Computed values

gas-phase electron-impact dissociative ionization e + InH(OH) → InH⁺ + OH + 2e
functional: ωB97M-V//ωB97X-D3(BJ)
remark: not checked against measurements
thermochemical threshold energy at 0 K: 10.43 eV

gas-phase dissociative ionization e⁻ + BMe(OMe)2 → B(OMe)2 + CH3⁺ + 2 e⁻
functional: CCSD(T)//ωB97X-D3(BJ)
remark: not checked against measurements
thermochemical threshold energy at 0 K: 14.32 eV